Within GGA-PBEsol, NaTlO (P6_3mc, hexagonal) (+1% biaxial strain parallel to (0001), zero out-of-plane strain) is found to have a hole effective mass m_h* harmonically averaged over directions of 1.603 m0, a total energy per atom referenced to zero strain of 0.849 meV atom⁻¹ and a mean in-plane stress σ_∥ (positive = tensile) of 0.886 GPa.

Rh2P (Fm-3m) was studied in r²SCAN (remark: doubtful), where its polycrystalline shear modulus in the Voigt-Reuss-Hill approximation equals 91.57 GPa, its ν (Hill average) equals 0.334, its longitudinal acoustic velocity (polycrystalline average) equals 6.247 km s⁻¹, its transverse wave speed c_T in a polycrystalline solid equals 3.120 km s⁻¹ and its elastic Debye temperature θ_D equals 433.1 K.

Within GGA-PBEsol, HfZr2CN2 (C2/m, monoclinic) (biaxially strained by +0.5% in the (001) plane) is found to have a lattice parameter a of 16.88 Å, a unit-cell parameter b of 3.252 Å, a unit-cell edge length c of 5.594 Å, a ρ_calc of 9.210 g cm⁻³, a ⟨d_NN⟩ of 2.269 Å and a shortest center-to-vertex distance in the Hf coordination polyhedron of 2.249 Å.

Within LDA (VWN), MnFe2Co (C2/m, monoclinic) is found to have a near-Fermi-level density of states (DOS, window half-width ≈ 0.2 eV) of 1.214 states/eV per atom, a spin polarization P close to the Fermi level of 33.42 % and a maximum spin magnetic moment on a single atom of 2.419 Bohr magnetons.

fluorite hafnium oxide was studied in LAK, where its theoretical energy gap equals 4.48 eV. As measured, HfO2 (phase not stated) has a band gap of 5.8 eV (approximate).

SnSi11 (Cm, monoclinic) (at 8 GPa) was studied in HSE (remark: doubtful: the step to a band edge, which was taken from another method's bands, may not hold here), where its theoretical direct band gap equals 0.454 eV.

Within PET-OMAD-S (machine-learned potential), AuInSn (Amm2, orthorhombic) (uniaxial strain ε = -1% along [001]) is found to have a total energy per atom referenced to zero strain of 0.259 meV atom⁻¹ and a uniaxial tensile stress (negative in compression) of -0.344 GPa.

Within PET-OMat-S (machine-learned potential), Pd3Ge2 (P-6m2) is found to have a volume per atom of 16.9 Å³/atom.

Ti4CN3 (R-3m, rhombohedral) (biaxially strained by -1.5% in the (0001) plane) was studied in CHGNet 0.3.0 (machine-learned potential), where its total energy per atom referenced to zero strain equals 4.189 meV atom⁻¹ and its mean in-plane stress σ_∥ (positive = tensile) equals -4.693 GPa.

Within HSE06@PBE, GeSiO4 (I41md) (-0.5% uniaxial strain along [110]) is found to have a theoretical direct band gap of 5.012 eV.

Within GGA-PBE, TlInBi2F8 (Cm, monoclinic) (+1% strain along [100], no Poisson relaxation) is found to have a ⟨d_NN⟩ of 2.303 Å, a shortest center-to-vertex distance in the F coordination polyhedron of 2.164 Å and a longest F–X distance (X = first-shell neighbor) of 2.482 Å.

Within CHGNet 0.3.0+D3(BJ) (machine-learned potential), Sr2TiSnO6 (I4/m) (-0.8% uniaxial strain along [001]) is found to have a total energy per atom referenced to zero strain of 0.511 meV atom⁻¹ and a uniaxial tensile stress (negative in compression) of -1.571 GPa.